r2SCAN+rVV10 run on LaRhO3(110) with an InGaN2(010) [wurtzite (10-10)] overlayer finished: work of interfacial separation = 1.97 J/m², shortest film–substrate distance = 1.85 Å, interface dipole (ID) = 1.14 eV
r2SCAN+rVV10 run on Bi(0001) on LaScO3(100) (orthorhombic perovskite structure) (remark: this method failed a lab check: a work of adhesion's change between two substrates) finished: work of separation (WoS) = 0.42 J/m², effective work of adhesion min(W_sep, 2γ_metal) = 0.42 J/m², contact angle = 70 °